Simulation summary

At the r2SCAN + T-matrix and Boltzmann transport level, Mn on C's site in 4H-SiC (space group P63mc) (4H polytype, quasi-cubic (k) C site, charge +2, 3 unpaired electrons, Mn relaxed off the site, like an interstitial beside a vacancy, no free-carrier scattering, averaged over directions) (remark: this method missed its lab check on dopants that give free carriers; the defect's scattering is probably a little low; leaves out scattering by the defect's spin or reorientation) shows a lattice thermal conductivity at 300 K (1e17 defects/cm³) of 425 W/(m K), a lattice thermal conductivity at 300 K (1e18 defects/cm³) of 402 W/(m K), a lattice thermal conductivity at 300 K (1e19 defects/cm³) of 296 W/(m K) and a lattice thermal conductivity at 300 K (1e20 defects/cm³) of 144 W/(m K).